DFT results

compound	space group	case	method	remark	result
Hf2ZrSnO8	I-42m	-	DFT-PBE	-	hole effective mass m_h* harmonically averaged over directions 1.598 m0
Pb2SnTiO6	P4mm	-	DFT (r2SCAN)	-	hole effective mass m_h* harmonically averaged over directions 0.665 m0
cubic strontium zirconate	Pm-3m	pressure: 7.5 GPa	PW91	doubtful	hole effective mass m_h* harmonically averaged over directions 1.256 m0
rock-salt strontium telluride	Fm-3m	+3% equibiaxial strain in (001)	SCAN	-	hole effective mass m_h* harmonically averaged over directions 0.397 m0; strain energy 16.90 meV per atom; direction-averaged in-plane stress σ_ip (positive for tension) 2.244 GPa
Al5InWO12	P1	+0.5% biaxial strain in the (001) plane	DFT-PBE	-	hole effective mass m_h* harmonically averaged over directions 3.202 m0; strain energy 0.368 meV per atom; direction-averaged in-plane stress σ_ip (positive for tension) 1.383 GPa
NaLiPdH4	I-4m2	-	DFT-PBE	doubtful	hole effective mass m_h* harmonically averaged over directions 1.581 m0
BeZnS2	P3m1	-	AM05	-	hole effective mass m_h* harmonically averaged over directions 0.552 m0
InS (indium monosulfide)	-	2D sheet, -0.8% in-plane uniaxial strain perpendicular to the shortest lattice vector	PBE+D2	doubtful	hole effective mass m_h* harmonically averaged over directions 3.911 m0